Compound; Space group; Method; Shear modulus (Hill average) [GPa]; Young's modulus (Hill average) [GPa]; Poisson's ratio (Hill average); Longitudinal speed of sound in a polycrystal [km/s]; Transverse speed of sound in a polycrystal [km/s]; Elastic Debye temperature [K]
Mn2NiAgAl4; Pmmm, #47; PET-OMat-S (machine-learned potential); 55.00; 144.2; 0.311; 5.866; 3.071; 427.6